Computed values

ordered Ga0.25Al0.75As [P3m1], neutral As vacancy defect (VAs) (site 4 of 8), 64-atom cell; DFT-LDA (remark: doubtful); total spin moment per cell 0.311 Bohr magnetons; largest local spin magnetic moment μ_spin 0.024 Bohr magnetons
ordered Sn1.5Ge0.5SiN4 [R3m], neutral Si-on-N antisite (SiN) (next to 1 Ge), 28-atom cell; optB88-vdW (remark: doubtful); total spin moment per cell 0.248 Bohr magnetons; largest local spin magnetic moment μ_spin 0.053 Bohr magnetons
double perovskite Sr2CoTeO6, Mn incorporated on the Co sublattice (MnCo), 1 in 4; GGA-PBEsol (remark: doubtful: the moment doesn't fit the electron count, so bands are partly filled on this k-mesh); total spin moment per cell 13.78 Bohr magnetons; largest local spin magnetic moment μ_spin 3.943 Bohr magnetons
Sr3Fe3Si2SbO14 [P321], Mn incorporated on the Fe sublattice (MnFe), 1 in 6; r²SCAN+rVV10 (remark: not the ground state); total spin moment per cell 29 Bohr magnetons; largest local spin magnetic moment μ_spin 3.920 Bohr magnetons
In2PAs [Pmm2], neutral In vacancy (site 2 of 5), 32-atom cell; GGA-PBEsol (remark: doubtful: the moment doesn't fit the electron count, so bands are partly filled on this k-mesh); total spin moment per cell 1.219 Bohr magnetons; largest local spin magnetic moment μ_spin 0.110 Bohr magnetons
orthorhombic copper germanate [Pmma], S incorporated on the O sublattice (SO) (3-fold site), 1 in 18; rVV10+U (remark: not the ground state); total spin moment per cell 6 Bohr magnetons; largest local spin magnetic moment μ_spin 0.718 Bohr magnetons
TiMnPtAl [F-43m], Ir incorporated on the Pt sublattice (IrPt), 1 in 8; GGA-PBEsol (remark: doubtful: the moment doesn't fit the electron count, so bands are partly filled on this k-mesh); total spin moment per cell 0.778 Bohr magnetons; largest local spin magnetic moment μ_spin 0.163 Bohr magnetons
Li2CrF6 [P42/mnm], Zn substituting for Li, 1 in 8; HLE17; total spin moment per cell 8.989 Bohr magnetons; largest local spin magnetic moment μ_spin 2.486 Bohr magnetons
Ni2SiO4 [Fd-3m], Zr substituting for Ni, 1 in 16; r²SCAN+rVV10; total spin moment per cell 28 Bohr magnetons; largest local spin magnetic moment μ_spin 1.672 Bohr magnetons
WAlO4 [C2/m], Sc incorporated on the W sublattice (ScW), 1 in 6; BEEF-vdW; total spin moment per cell 1 Bohr magnetons; largest local spin magnetic moment μ_spin 0.406 Bohr magnetons
CsHF [C2/m], neutral F vacancy, 24-atom cell; GGA-PBEsol; total spin moment per cell 1 Bohr magnetons; largest local spin magnetic moment μ_spin 0.023 Bohr magnetons
Ba2LaTaO6 [R-3], Pb incorporated on the Ta sublattice (PbTa), 1 in 4; r²SCAN; total spin moment per cell 1 Bohr magnetons; largest local spin magnetic moment μ_spin 0.146 Bohr magnetons
copper metasilicate (CuSiO3) [Pmma], P incorporated on the Cu sublattice (PCu), 1 in 6; r²SCAN+rVV10 (remark: not the ground state); total spin moment per cell 4 Bohr magnetons; largest local spin magnetic moment μ_spin 0.714 Bohr magnetons
gallium phosphide (GaP), Ru incorporated on the Ga sublattice (RuGa), 1 in 27; DD-r²SCANH (remark: doubtful); total spin moment per cell 1 Bohr magnetons
Ba3Hf2ZrO9 [P-3m1], Ta incorporated on the Hf sublattice (TaHf), 1 in 6; r²SCAN (remark: doubtful: the moment doesn't fit the electron count, so bands are partly filled on this k-mesh); total spin moment per cell 0.556 Bohr magnetons; largest local spin magnetic moment μ_spin 0.110 Bohr magnetons
Mg2VI6 [P-1], Br incorporated on the I sublattice (Br_I) (next to 3 Mg), 1 in 24; DFT-LDA; total spin moment per cell 12 Bohr magnetons; largest local spin magnetic moment μ_spin 2.789 Bohr magnetons